| Crystal | Symmetry | Method | Result |
|---|---|---|---|
| tetragonal rubidium promethium telluride RbPmTe$_{4}$ | P4/nbm | r2SCAN+rVV10 shifted to the HSE06 gap | refractive index at 589 nm (across c) 4.54; refractive index at 589 nm (along c) 2.65 |
| Ca2PbSi3O9 | P-1 | r2SCAN shifted to the HSE06 gap | refractive index at 589 nm (at 55° from c) 1.78; refractive index at 589 nm (at 36° from c) 1.78; refractive index at 589 nm (at 45° from a) 1.80 |
| orthorhombic Sr-Pb compound Sr$_{2}$Pb | Pnma | r2SCAN shifted to the HSE06 gap with spin–orbit coupling | refractive index at 589 nm (along a) 2.81; refractive index at 589 nm (along b) 2.98; refractive index at 589 nm (along c) 2.97 |
| orthorhombic Ga$_{2}$Sr$_{3}$O$_{5}$Cl$_{2}$ | P2$_{1}$2$_{1}$2$_{1}$ | r2SCAN shifted to the HSE06 gap | refractive index at 589 nm (along a) 1.75; refractive index at 589 nm (along b) 1.76; refractive index at 589 nm (along c) 1.76 |
| CaSnN₂ | No. 33 | r2SCAN shifted to the HSE06 gap | refractive index at 589 nm (along a) 2.44; refractive index at 589 nm (along b) 2.39; refractive index at 589 nm (along c) 2.42 |
| monoclinic strontium zirconium bromide SrZrBr$_{6}$ | C2/m | r2SCAN+rVV10 shifted to the HSE06 gap | refractive index at 589 nm (along b) 2.01; refractive index at 589 nm (at 37° from c) 2.02; refractive index at 589 nm (at 21° from a) 2.05 |
| RbK₂PtO₂ | No. 58 | r2SCAN shifted to the HSE06 gap | refractive index at 589 nm (along a) 1.89; refractive index at 589 nm (along b) 1.97; refractive index at 589 nm (along c) 1.84 |
| GdNiB5O10 | P21/c | r2SCAN+U shifted to the HSE06 gap | refractive index at 589 nm (at 10° from a) 1.76; refractive index at 589 nm (along b) 1.79; refractive index at 589 nm (nearly perpendicular to the ab plane) 1.80 |
| monoclinic CsRuS$_{2}$O$_{8}$ | C2/m | r2SCAN shifted to the HSE06 gap | refractive index at 589 nm (at 20° from a) 1.71; refractive index at 589 nm (at 13° from c) 1.76; refractive index at 589 nm (along b) 1.87 |
| Sr2MnN3 | P-1 | r2SCAN shifted to the HSE06 gap | refractive index at 589 nm (at 9° from a) 2.47; refractive index at 589 nm (at 42° from b) 3.11; refractive index at 589 nm (at 50° from c) 3.23 |
| orthorhombic strontium tin telluride SrSn$_{4}$Te$_{5}$ | Immm | r2SCAN+rVV10 shifted to the HSE06 gap | refractive index at 589 nm (along a) 3.80; refractive index at 589 nm (along b) 3.37; refractive index at 589 nm (along c) 4.18 |
| monoclinic rubidium rhodium fluoride Rb$_{3}$RhF$_{7}$ | Cm | r2SCAN shifted to the HSE06 gap | refractive index at 589 nm (at 38° from c) 1.52; refractive index at 589 nm (at 37° from a) 1.57; refractive index at 589 nm (along b) 1.57 |
| tetragonal cesium bismuth fluoride CsBi$_{4}$F$_{13}$ | I$\bar{4}$ | r2SCAN shifted to the HSE06 gap | refractive index at 589 nm (across c) 1.76; refractive index at 589 nm (along c) 1.75 |
| orthorhombic Rb$_{2}$SeOF$_{4}$ | Cmcm | r2SCAN shifted to the HSE06 gap | refractive index at 589 nm (along a) 1.62; refractive index at 589 nm (along b) 1.55; refractive index at 589 nm (along c) 1.61 |
| monoclinic C$_{12}$H$_{8}$Ca$_{2}$O$_{6}$ | P2$_{1}$/c | r2SCAN+rVV10 shifted to the HSE06 gap | refractive index at 589 nm (along b) 1.68; refractive index at 589 nm (perpendicular to the ab plane) 1.90; refractive index at 589 nm (along a) 2.26 |
| monoclinic CsRbI$_{2}$O$_{6}$ | Pm | r2SCAN shifted to the HSE06 gap | refractive index at 589 nm (along c) 1.84; refractive index at 589 nm (along a) 1.91; refractive index at 589 nm (along b) 1.97 |
| monoclinic SbAtBr$_{2}$ | C2/m | r2SCAN shifted to the HSE06 gap with spin–orbit coupling | refractive index at 589 nm (at 37° from a) 2.79; refractive index at 589 nm (at 51° from c) 3.77; refractive index at 589 nm (along b) 4.08 |
| monoclinic barium manganese neptunium oxide BaMnNpO$_{5}$ | C2/c | r2SCAN+U shifted to the HSE06 gap | refractive index at 589 nm (at 14° from c) 2.15; refractive index at 589 nm (along b) 2.31; refractive index at 589 nm (at 38° from a) 2.34 |
| monoclinic UK$_{2}$TeO$_{7}$ | P2$_{1}$/c | r2SCAN shifted to the HSE06 gap | refractive index at 589 nm (nearly perpendicular to the ab plane) 1.83; refractive index at 589 nm (along b) 1.86; refractive index at 589 nm (at 10° from a) 1.87 |
| trigonal sodium thallium manganese chloride NaTl$_{3}$Mn$_{2}$Cl$_{8}$ | P$\bar{3}$m1 | r2SCAN+U+rVV10 shifted to the HSE06 gap | refractive index at 589 nm (across c) 1.85; refractive index at 589 nm (along c) 1.96 |
| tetragonal barium titanium nickel arsenide BaTiNiAs$_{2}$ | I$\bar{4}$m2 | r2SCAN shifted to the HSE06 gap | refractive index at 589 nm (across c) 3.64; refractive index at 589 nm (along c) 3.54 |
| rhombohedral silver lead tin bromide Ag$_{2}$PbSnBr$_{6}$ | R$\bar{3}$ | r2SCAN shifted to the HSE06 gap with spin–orbit coupling | refractive index at 589 nm (across c) 2.58; refractive index at 589 nm (along c) 2.63 |
| KNpSn2Cl8 | P-1 | r2SCAN+rVV10 shifted to the HSE06 gap | refractive index at 589 nm (at 26° from a) 1.86; refractive index at 589 nm (at 48° from b) 1.90; refractive index at 589 nm (at 39° from c) 1.92 |
| triclinic Sc$_{2}$Te$_{5}$O$_{13}$ | P$\bar{1}$ | r2SCAN+rVV10 shifted to the HSE06 gap | refractive index at 589 nm (at 41° from c) 2.17; refractive index at 589 nm (at 41° from b) 2.21; refractive index at 589 nm (at 37° from a) 2.24 |
| tetragonal francium gold bromide Fr$_{2}$AuBr$_{7}$ | I4/mmm | r2SCAN+rVV10 shifted to the HSE06 gap | refractive index at 589 nm (across c) 3.50; refractive index at 589 nm (along c) 3.06 |
| hexagonal platinum iridium oxide Pt$_{3}$IrO$_{8}$ | P6$_{3}$mc | r2SCAN shifted to the HSE06 gap | refractive index at 589 nm (across c) 2.55; refractive index at 589 nm (along c) 2.10 |
| monoclinic C$_{6}$H$_{21}$Cl$_{3}$N$_{2}$ | P2$_{1}$ | r2SCAN+rVV10 shifted to the HSE06 gap | refractive index at 589 nm (at 44° from c) 1.57; refractive index at 589 nm (at 45° from a) 1.59; refractive index at 589 nm (along b) 1.63 |
| Sr2Pd(OH)8 | P21/c | r2SCAN shifted to the HSE06 gap | refractive index at 589 nm (nearly perpendicular to the ab plane) 1.85; refractive index at 589 nm (along b) 1.86; refractive index at 589 nm (at 4° from a) 1.87 |
| triclinic KSb$_{2}$Cl$_{7}$ | P$\bar{1}$ | r2SCAN+rVV10 shifted to the HSE06 gap | refractive index at 589 nm (at 40° from a) 1.99; refractive index at 589 nm (at 55° from b) 2.04; refractive index at 589 nm (at 36° from b) 2.08 |
| trigonal Ba$_{3}$Si$_{6}$O$_{9}$N$_{4}$ | P3 | r2SCAN shifted to the HSE06 gap | refractive index at 589 nm (across c) 1.77; refractive index at 589 nm (along c) 1.76 |
| triclinic C$_{5}$H$_{11}$Cl$_{2}$O$_{3}$V | P$\bar{1}$ | r2SCAN+rVV10 shifted to the HSE06 gap | refractive index at 589 nm (at 42° from b) 1.77; refractive index at 589 nm (at 12° from c) 1.86; refractive index at 589 nm (at 25° from a) 1.90 |
| orthorhombic potassium lithium silver telluride K$_{2}$LiAgTe$_{2}$ | Ibam | r2SCAN+rVV10 shifted to the HSE06 gap | refractive index at 589 nm (along a) 2.50; refractive index at 589 nm (along b) 2.46; refractive index at 589 nm (along c) 2.52 |